First-principles data

[r2SCAN+U] triclinic VCr5O10 in P1, No. 1: volume = 10.0 Å³ per atom
[r2SCAN+U+rVV10] CsBiMnCl6 in P312: volume = 34.3 Å³ per atom
[r2SCAN+U] tetragonal AuMnF3 in P4mm, No. 99: volume = 15.2 Å³ per atom
[DFT (r2SCAN)] CrAu7Bi in R3m: volume = 18.8 Å³ per atom